First-principles data

Crystal	Space group	Functional	n(589 nm) at 35° from the b axis	n(589 nm) at 44° from c	Real part of the refractive index at 589 nm with the electric field 44° off the a axis
sodium gold protactinium telluride (NaAuPaTe3)	P21/m, #11	r2SCAN+rVV10 shifted to the HSE06 gap	3.51	3.54	3.69